DFT results

1. pair of neutral Ne and As atoms in vacuum, lowest electronic state found, the interaction energy over the bare nuclei's repulsion: scalar-relativistic r2SCAN (remark: not checked against measurements) screening function φ(1.6 Å) 0.00165, screening function φ(1.8 Å) 0.00117, screening function φ(2 Å) 0.000754, screening function φ(2.2 Å) 0.000442, screening function φ(2.4 Å) 0.000252, screening function φ(2.6 Å) 0.000139
2. (0001)-oriented Ru with a (2×2) superstructure of hcp-bound O (one O per four surface Ru atoms), reaction Hf(NMe2)4 → C8H23HfN4* + H* (by C-H scission, on the surface's metal atoms; Hf(NMe2)4 = tetrakis(dimethylamido)hafnium), 1.01 nm² cell: r2SCAN+rVV10 (remark: not checked against measurements) reaction energy with the products still adsorbed, referenced to the separated reactants -2.69 eV
3. Ga-substituted Ir(111) (one host atom replaced in the top layer): r2SCAN+rVV10 on rescaled rev-vdW-DF2 geometries (remark: the same calculation in rev-vdW-DF2 missed its lab check on pure metals) formation energy of substitutional Ga at the Ir site relative to GaH3(g) − 3/2 H2(g) and Ir(s) -2.89 eV, segregation energy E_seg with respect to the same type of site at a depth of 4.4 Å (negative if this site is favoured) -1.05 eV
4. HfO2, recoiling O atom, monoclinic baddeleyite structure, axes a < b < c, β = 99°, bonded to 4 Hf, 192-atom cell at 0 K, kicked about 3° off the line of one of its bonds, towards that neighbour, 3° from pointing at a bonded neighbour, 53° from the c axis, on a line that passes 0.1 Å from the Hf atom 2.1 Å ahead: r2SCAN molecular dynamics highest kinetic energy reached by any atom except the primary knock-on atom after a recoil of 11.9 eV 2.3 eV, highest kinetic energy reached by any atom except the primary knock-on atom after a recoil of 17.2 eV 3.7 eV, highest kinetic energy reached by any atom except the primary knock-on atom after a recoil of 20.6 eV 4.6 eV, highest kinetic energy reached by any atom except the primary knock-on atom after a recoil of 24.8 eV 5.8 eV, highest kinetic energy reached by any atom except the primary knock-on atom after a recoil of 29.7 eV 7.1 eV
5. amorphous Al2O3 film on SnO(001), Sn atom (bonded to 4 O at 2.17 to 2.25 Å; 6.5 Å into the SnO from the interface) in a stack: HSE06 on HSE06+D3(BJ) geometries (remark: one small model of the interface) IAO-derived net atomic charge q(Sn) in the ground state 0.84 e
6. amorphous In-Ga-Zn oxide (In:Ga:Zn = 1:1:2), O vacancy (charge +1; the missing O was bonded to 1 In and 2 Zn; nearest metals Zn at 1.9 Å, In at 2.0 Å, Zn at 2.4 Å, Zn at 2.8 Å and In at 3.4 Å): LAK on r2SCAN geometries (remark: not checked against measurements; a learned potential made the glass; this form is never the stable one in HSE06) square root of the second central moment of the full EPR spectrum due to In, Ga and H hyperfine interactions 275.5 mT, RMS field spread σB of the whole In, Ga and H EPR hyperfine pattern about its center of gravity (largest single-nucleus contribution excluded) 15.4 mT, spin-density participation ratio normalised to a cell of about 160 atoms 0.058
7. epitaxial Os strained to the in-plane lattice of Cu(110), 3 monolayers: r2SCAN+rVV10 workfunction 4.95 eV, shortest adlayer–Cu(substrate) interatomic distance, first adlayer 2.63 Å, Bader atomic charge averaged over the first layer -0.10 e, surface-layer spin moment per atom, magnitude, from Hirshfeld analysis 0.00 μB, top-layer d-band center, εd − EF -1.81 eV
8. H2* + Cl* → HCl* + H* on an Ni/Si-terminated NiSi(111) slab: rev-vdW-DF2 length of the breaking H-H bond at the TS 0.96 Å, hydrogen-chlorine distance in the activated complex (bond being formed) 1.62 Å, ν‡ (magnitude of the imaginary frequency, fixed slab) 296 cm-1, net charge on the adsorbate at the saddle point (Bader partitioning) -0.66 e, ZPE difference between transition state and initial state 0.03 eV
9. single Mg-for-Ir substitution 0.3 Å under the mixed Al–Ir termination of IrAl(110): RPBE on rescaled rev-vdW-DF2 geometries (remark: the same calculation in rev-vdW-DF2 missed its lab check on pure metals) substitutional energy of Mg at the Ir site (μ_Mg and μ_Ir from the pure solids) 0.34 eV, segregation energy E_seg with respect to the same type of site at a depth of 4.4 Å (negative if this site is favoured) -1.52 eV
10. Ti/Cu(110) (single adatom): transition-state theory on r2SCAN+rVV10 (remark: this method missed its lab check on barriers; the adatom is metastable, as it's lower once it enters or rearranges the surface) adatom hop rate per path along the easy diffusion direction at 25 °C 4.9e+08 s⁻¹, adatom hop rate per path along the easy diffusion direction at 100 °C 2.8e+09 s⁻¹, adatom hop rate per path along the easy diffusion direction at 250 °C 2e+10 s⁻¹, adatom hop rate per path along the easy diffusion direction at 400 °C 5.9e+10 s⁻¹
11. wurtzite ZnO, Sc-on-Zn substitution, charge +1, no free-carrier scattering, 1e20 defects/cm³, averaged over directions: PBEsol (partly with r2SCAN force constants) + T-matrix and Boltzmann transport (remark: the same calculation in r2SCAN missed its lab check on dopants that give free carriers; the defect's scattering is probably a little low) relative reduction in κph (300 K) 12 %, thermal resistivity increment ΔW (300 K) 3.1 m K/kW
12. amorphous In-Ga oxide (In:Ga = 1:5), O atom (bonded to 1 In and 2 Ga; 2.81 Å from the defect) at an O vacancy holding one H (charge +1; as H on metal; the missing O was bonded to 3 Ga; nearest metals Ga at 1.9 Å, Ga at 2.1 Å, Ga at 2.3 Å, In at 3.0 Å and Ga at 3.4 Å): LAK on r2SCAN geometries (remark: such values missed their lab check; a learned potential made the glass; the sign means little, as η is near 1) ¹⁷O C_Q -5.02 MHz
13. clean TiN(100), C atom (bonded to 3 H and C; 4.3 Å above the adsorbate-free surface's top heavy atom) of intact adsorbed tBuCOOH, coverage 0.86 per nm²: PBEsol ΔSCF on r2SCAN+rVV10 geometries (remark: not checked against measurements; at best metastable, as a reacted form is lower; the hole is probably overscreened in this small cell; a charge-transfer final state, so the main line may lie higher) core-level C 1s binding-energy shift (relative to C bonded to 3 H and C in gaseous tBuCOOH, after adding the adsorbate-free surface's work function) -1.84 eV
14. Ta2N in P-3m1, carbon atoms randomly occupying nitrogen lattice sites, 12.1 per 100 lattice sites, or 36% of the N sites: DFT (PBEsol) N(EF) 0.36 states/(eV atom)
15. HfZrO4 in Cmmm, B-on-Zr substitution: HSE06 hybrid DFT (remark: the host's gap may be too narrow; not checked against measurements) transition level ε(-/3+) measured from the VBM 1.09 eV, transition level ε(-/3+) measured down from the CBM 4.23 eV
16. the reaction Al(CH3CH(CH2)CH3)(CH2CHCH2)* → Al(CH2CHCH2)* + CH3CH(CH2)CH3* on Al/Ni-terminated NiAl(110): rev-vdW-DF2 TS Al···C distance (bond cleavage) 3.07 Å, ν‡ (magnitude of the imaginary frequency, fixed slab) 27 cm-1, net charge on the adsorbate at the saddle point (Bader partitioning) 0.16 e, ZPE difference between transition state and initial state -0.04 eV